formula	symmetry	functional	remark	E_mix (ref. RuCo2 and RuRh2, both P-3m1) [meV per atom]
Ru2Co3Rh	P3m1	PET-OMat-S (machine-learned potential)	doubtful: the cell and its end members may not have kept one structure	21.35